At the CCSD(T)//ωB97X-D3(BJ) level, the gas-phase dissociation Et2S2 → CH3CH2SS + C2H5 (parent molecule: diethyl disulfide) (remark: not checked against measurements) shows a bond cleavage energy at 0 K of 2.48 eV. At the optB88-vdW//rev-vdW-DF2 level, CH3C(CH3)N on N/Ti-terminated TiN(100) (remark: the same calculation in rev-vdW-DF2 missed its lab check) shows a reaction energy to form it from the gases CH4, NH3 and H2 of 2.35 eV. According to scalar-relativistic r2SCAN, a neutral Ni atom interacting with a neutral Ge atom in vacuum (lowest electronic state found, the interaction energy over the bare nuclei's repulsion) (remark: not checked against measurements) has a screening function at r = 0.6 Å of 0.0359, a screening function at r = 0.7 Å of 0.0245, a screening function at r = 0.8 Å of 0.0166, a screening function at r = 0.9 Å of 0.0112, a screening function at r = 1 Å of 0.00735 and a screening function at r = 1.1 Å of 0.00480. According to RPBE//rev-vdW-DF2, MoO2Cl2 on Si-terminated tetragonal MoSi2(112) with 7.3 preadsorbed O atoms per nm² (1.24 nm² cell) (remark: the same calculation in rev-vdW-DF2 missed its lab check on clean surfaces; the surface itself rearranges; an adsorbed state may be short-lived; it may split as it lands; the layer has a lower arrangement that the search missed; may include a further rebuilding of the surface) has an E_ad (negative = bound) of -1.48 eV.